DFT results

hydroxylated monoclinic HfO2(-111), with 2.3 terminal OH and 2.3 bridging OH per nm², surface O atom (bonded to Hf, and to Hf of the adsorbate; level with the adsorbate-free surface's top heavy atom) beside the adsorbed product of the step O-H* + (O)2Hf(NEtMe)2* → (O)3Hf(NEtMe)* + HNEtMe (earlier: Hf(NEtMe)4 binds at O-H and loses NEtMe as HNEtMe, then the grafted group loses NEtMe as HNEtMe to another O-H), coverage 0.76 per nm² | r2SCAN+rVV10 (remark: the product may have lower forms) | bond length O-Hf: 2.04 Å | bond length O-Hf (to the adsorbate): 1.89 Å